| Formula | Space group | System | Functional | Result |
|---|---|---|---|---|
| Rh1 Sn2 | I4/mcm | -1% biaxial strain parallel to (001) | DFT-PBEsol | electronic density of states near the Fermi level (within about 0.2 eV) 0.401 states/eV per atom; E<sub>strained</sub> − E<sub>unstrained</sub> 2.942 meV/atom; average in-plane normal stress (+ tensile, − compressive) -2.455 GPa |
| Hf6 Se3 Te1 | Amm2 | - | rVV10 | electronic density of states near the Fermi level (within about 0.2 eV) 0.384 states/eV per atom |